orthorhombic Ca2CoO4 (Immm); r2SCAN+U; plasma frequency 1.96 eV; rms Fermi velocity ⟨v_F²⟩^(1/2) 2.57 ×10⁵ m/s; product of electrical resistivity ρ and carrier mean free path λ 48.6 ×10⁻¹⁶ Ω m²; minimum plasma frequency 0.42 eV; max. plasma freq. 3.31 eV; ρλ product along the best axis 19.3 ×10⁻¹⁶ Ω m²
orthorhombic LiSr2BiS4 (Imma); r2SCAN shifted to the HSE06 gap + spin-orbit coupling; calculated absorption onset relative to the band gap 0.03 eV; threshold energy for direct absorption of 10 per micrometer 2.54 eV; α_direct at λ = 589 nm 0.00 per μm; ideal PCE at 0.5 μm absorber thickness (direct transitions only) 18.4 %